Simulation summary

## In6PAs5 in Cm
AM05 results
theoretical gap between filled and empty levels: 0.000 eV

## trigonal CdHgSSe in P3m1, phosphorus-for-selenium substitution, 1 in 9
DFT (PBEsol) results
theoretical gap between filled and empty levels: 0.000 eV